DFT results

PtNi6AgAl8 (Cmmm)
functional: PBEsol+SOC
computed bandgap: 0.00 eV

monoclinic Sr₂W₃O₈ (C2/m), under biaxial strain of -3.6% in the (010) plane, other dimensions fixed
functional: vdW-DF-cx
DOS near EF (about ±0.4 eV): 0.122 states/eV per atom

Bi2Sb4SeTe8 (P3m1)
functional: PET-OMat-S+D3(BJ) (machine-learned potential)
ΔHf: -0.17 eV/atom

orthorhombic ordered Fr₂PdSb₀.₂₅P₀.₇₅ (Imm2)
functional: PBEsol
DOS near EF (about ±0.4 eV): 0.531 states/eV per atom

monoclinic SnPtSSe₃ (Cm)
functional: HSE06+BSE
optical transition energy (median): 3.558 eV

tetragonal PuPd₂Si₂ (I4/mmm), biaxially strained by +0.8% in the (110) plane
functional: PBEsol
magnetization M: 0.00 μ_B/atom

trigonal IrTeF (P3m1)
functional: HSE06+D3
C33: 33.97 GPa
C44: 15.83 GPa
νH: 0.270

orthorhombic ordered Sn₀.₆Ge₀.₄ (Imm2)
functional: PBEsol
computed bandgap: 0.00 eV

cubic BaSi₂ (P4₃32), under biaxial strain of +1.5% in the (001) plane, other dimensions fixed
functional: SevenNet-0 (machine-learned potential)
E(ε) − E(0): 3.313 meV/atom
average in-plane stress (σxx + σyy)/2 (tensile > 0): 1.333 GPa

CsVSe2 (C2/c), spins alternating (110) planes
functional: PBEsol
atomic volume: 31.8 Å³ per atom

ScAsS (P4/nmm)
functional: HSE06
remark: doubtful: it includes the strain energy of another functional's geometry
ΔHf: -1.49 eV/atom

Cs4RbAuO2Te (P4/mmm)
functional: rSCAN
computed bandgap: 1.38 eV

tetragonal OsNi₆Cu (P4/mmm)
functional: PBEsol
C33: 325.1 GPa
C44: 154.6 GPa
νH: 0.306
polycrystalline longitudinal sound velocity: 5.827 km/s
polycrystalline transverse sound velocity: 3.080 km/s
Debye temperature from elastic constants: 462.3 K

tetragonal PtPdGeSi (P4mm)
functional: PBEsol
ΔHf: -0.51 eV/atom

trigonal Ca₃Cu₂Cd₂P₄ (P3̄m1)
functional: r²SCAN
incompressibility: 70 GPa

tetragonal TiZnCd₂ (P4/mmm)
functional: HSE06
remark: doubtful: a missing or small moment may come from starting with too little spin, or none
DOS near EF (about ±0.2 eV): 0.718 states/eV per atom
⟨vF⟩: 4.110 10⁵ m/s